DFT results

Rh4Pd2In2C (space group P4/mmm) was studied in r²SCAN, where its electrons per atom (filled shells, In 5p) equals 1.9, its band centre from the Fermi level (filled shells, In 5p) equals -3.62 eV, its electrons per atom (filled shells, C 2p) equals 3.0 and its band centre from the Fermi level (filled shells, C 2p) equals -6.10 eV. Sr4PbPt4O11 (space group P-1) was studied in r²SCAN shifted to the HSE06 gap, where its computed onset above band gap equals 0.43 eV, its onset of direct absorption at 10 per μm equals 2.78 eV, its direct absorption at 589 nm equals 0.57 per μm and its efficiency of an ideal solar cell 0.5 μm thick by direct absorption equals 16.6 %.